Simulation summary

orthorhombic In<sub>2</sub>SiO<sub>5</sub> (space group #63) by r2SCAN → V/N 12 A^3/atom